{"compound": "amorphous In-Ga-Zn-O (In:Ga:Zn = 3:1:2)", "system": "O atom (of a hydroxyl; neighbours Ga at 1.92 Å (which has 5 O), Zn at 1.94 Å (5 O); H at 0.988 Å; 0.99 Å from the defect) at an O vacancy holding two H (charge +2; as one H on metal and a hydroxyl; the missing O was bonded to 2 In and 1 Ga; nearest metals In at 2.1 Å, In at 2.4 Å, Ga at 2.4 Å, Ga at 3.2 Å and Zn at 3.5 Å)", "method": "r2SCAN", "remark": "such values missed their lab check; a learned potential made the glass", "oxygen-17 quadrupolar coupling C_Q [MHz]": -4.93, "EFG tensor asymmetry": 0.37}
{"compound": "Rh(CO)₂(NO) + CO dissociation channel of the isolated Rh(CO)₃(NO) molecule", "method": "r2SCAN-D4//ωB97X-D3(BJ)", "remark": "not checked against measurements", "ΔE_diss(0 K) [eV]": 1.21}
{"compound": "N₂O adsorbed on the bare (111) facet of Rh", "system": "coverage 1.01 per nm², reacted: split into N2 (on Rh) and O (on Rh), 1 N-O bond opened", "method": "r2SCAN+rVV10", "remark": "this method missed its lab check; other products may be lower", "energy change on reactive adsorption of the gas-phase molecule (negative if exothermic) [eV]": -3.43}
{"compound": "gaseous Pt(acac)2", "system": "name: bis(acetylacetonato)platinum", "method": "ωB97X-D3(BJ)", "zero point energy (ZPE) [eV]": 6.239}